DFT results

* Ba3SrF8 (Pm-3m): DFT-LDA reciprocal of the direction-averaged inverse hole effective mass 2.898 m_e, G_VRH 30.53 GPa, aggregate Young's modulus Y (VRH) 81.15 GPa, frequency of the highest optical mode at Γ in the computed cell 346.2 cm-1, νH 0.329, longitudinal wave speed cL in a polycrystal 4.843 km s⁻¹
* TaMoN (P4/nmm): revPBE DOS within ~0.4 eV of EF 0.280 states/eV per atom
* Cd2SnO4 (Fd-3m), neutral Cd vacancy, 28-atom supercell, referenced to the pure elements: DFT-LDA formation energy E_f 5.37 eV
* InAlN2(11-20) (P3m1), 5.0 Å thick film: PBE+D3 calculated VBM–CBM gap 0.76 eV [experiment: Al0.5In0.5N (alloy, wurtzite, P63mc): optical gap = 2.56 eV (film, sputtered on sapphire, degenerate n-type 10^20-10^21 cm-3, Burstein-Moss shifted)]
* Cd3ZnO4(010) (C2/m), 4.9 Å thick film: PBE0 EA 4.17 eV
* WTe2 (Pmn2_1), As substitutional on Te (site 3 of 4), on 1 of 16 sublattice sites: PBE+D3(BJ) lattice constant a 3.478 Å, unit cell dimension b 6.279 Å, lattice constant c 13.31 Å, mean distance between the dopant and its 3 nearest neighbours 2.561 Å, change in cell volume per atom -2.370 %
* LiMg2Pt (R-3m), Au substitutional on Li, 1-in-8 doping, with +2% equibiaxial strain parallel to (111): GGA-PBEsol DOS within ~0.4 eV of EF 0.346 states/eV per atom
* Zr2Ti3N5 (C2/m), (001) surface, 14.6 Å film: GGA-PBE (remark: doubtful: it includes the strain energy of another functional's geometry) surface energy σ 1.82 J/m^2
* Hf2Ti4C3N3 (P1), Si substitutional on C (site 3 of 3), on 1 of 6 sublattice sites: r²SCAN DOS within ~0.4 eV of EF 0.310 states/eV per atom
* cubic Mg2Si(110), 9.0 Å thick film: HSE calculated minimum direct band gap 1.078 eV [experiment: bulk Mg2Si (fluorite, Fm-3m): smallest direct gap = 2.1 eV (Γ15 to Γ1 transition, from optical spectra)]
* Na4SiGeS5O (Cm): PBEsol+D3(BJ) reciprocal of the direction-averaged inverse hole effective mass 1.247 m_e
* Bi2Te2Se (R3m), two-dimensional (2D) nanosheet, 1-layer-thick film: HSE06@PBE calculated minimum direct band gap 1.904 eV [experiment: bulk Bi2Te2Se (R-3m): band gap = 0.3 eV]